formula  space group  case  functional  remark  result
Na3MoO3F3  R3  -  r²SCAN  -  isotope-pure κph at T = 300 K, averaged over directions (BTE, r2SCAN) 2.11 W/mK; four-phonon scattering fraction for heat-carrying modes at 300 K from the Boltzmann transport equation with r2SCAN 12 %
sodium hexafluorophosphate (NaPF6)  Fm-3m  -  r²SCAN  without LO-TO splitting  highest optical phonon frequency at Γ 819 1/cm
ThZrPt  F-43m  -  r²SCAN  -  total magnetic moment per atom 0.0 μB/atom
Nb3Na2KO9  P3c1  -  r²SCAN+rVV10  -  max. k_t² 40.8 %; largest d33 over all crystal orientations 112.4 pC/N; e33,max 6.65 C m⁻²; maximum effective transverse piezoelectric coefficient e31,f 8.95 C m⁻²; largest g33 over all crystal orientations 89.6 mV m/N; maximum energy harvesting figure of merit e31,f²/ε 72.0 GPa
Ba2TiO6Te  R3m  -  HSE06  -  total magnetic moment per atom 0.0 μB/atom
KNb3O8  Cmcm  -  r²SCAN  -  density 4.08 g/cc; decomposition energy (negative if stable) 4 meV atom⁻¹; E_coh 6.42 eV atom⁻¹
WCoB  Pnma  compare: mixture  PBEsol against the same mixture  -  energy above the competing phase assemblage at the GGA-PBEsol level -67 meV atom⁻¹
Ga2Pd2Sr  I4/mmm  -  r²SCAN, for the best-conducting or the mean polarisation  above a zero of ε1 at 3.85 eV that is too damped to count  energy of the first plasmon for the polarisation of highest conductivity or averaged over polarisations 12.35 eV